r²SCAN predicts that the (11-20) surface of 10H-carborundum (P3m1) (outermost layer SiC, subsurface SiC) has an energy of occupied surface states above the valence band maximum of 0.41 eV, an offset of the empty surface band minimum below the bulk CBM of 0.83 eV and a mean of the two principal surface stresses (tension positive) of -1.2 N/m.
r²SCAN predicts that the (31-42) surface of rhombohedral Ba3In(BO3)3 (R-3) (outermost layer Ba (out of Ba3B3O3), subsurface O, half a plane of O, half a plane of O, Ba2B3O3 (out of Ba3B3O3) and 3 O) has an energy of occupied surface states above the valence band maximum of 0.80 eV, an offset of the empty surface band minimum below the bulk CBM of 0.99 eV and a mean of the two principal surface stresses (tension positive) of 0.2 N/m.
r²SCAN predicts that the (100) surface of monoclinic La2Si3O9 (C2/m) (outermost layer O, subsurface LaO) has an energy of occupied surface states above the valence band maximum of 0.32 eV, an offset of the empty surface band minimum below the bulk CBM of 0.39 eV and a mean of the two principal surface stresses (tension positive) of 1.5 N/m.
r²SCAN gives the (110) surface of orthorhombic LaBiAl2O6 (Imm2) (outermost layer Bi0.5O1.5 (out of BiO2), subsurface Al) an energy of occupied surface states above the valence band maximum of 0.28 eV and a mean of the two principal surface stresses (tension positive) of -1.3 N/m.